Crystal & Symmetry & Theory & Formation energy per atom [eV/atom] \\
\hline
WPtSe4 & P2/m, No. 10 & rVV10 & -0.17 \\